one H2O molecule on free-standing graphene with a trivacancy, in its physisorption well by r²SCAN+rVV10 (remark: the molecule can also react with the sheet) => distance dCM along the surface normal from the sheet's mid-plane to the centre of mass 2.62 angstrom, lateral COM distance from the defect centre 0.10 angstrom, angle between the line from the molecule's O to the mean of its H and the normal that points away from the sheet 115 degrees, Bader charge of the molecule -0.01 e, minimum distance between H of the molecule and C of the sheet 2.51 angstrom, minimum distance between O of the molecule and C of the sheet 3.08 angstrom
a-GaZnO (Ga:Zn = 1:1), O atom (neighbours Zn at 1.95 Å (which has 4 O), Ga at 1.97 Å (4 O), Zn at 2.00 Å (4 O), Ga at 2.01 Å (4 O); 2.06 Å from the defect) at an O vacancy (charge +2; the missing O was bonded to 1 Ga and 2 Zn; nearest metals Ga at 1.8 Å, Zn at 2.1 Å, Zn at 2.2 Å, Ga at 3.2 Å and Zn at 3.5 Å), broadened by 1 eV, energy scale aligned to the experimental peak of ZnO by r²SCAN with a full core hole (remark: such values missed their lab check; a learned potential made the glass) => O K-edge absorption onset at a cross section of 0.25 Mb 533.17 eV, center of mass of the O K-edge XAS spectrum between 528 and 548 eV 538.49 eV, O K-edge XANES peak energy (peak 1 of 2) 534.4 eV, O K-edge NEXAFS peak energy (2nd peak out of 2) 536.6 eV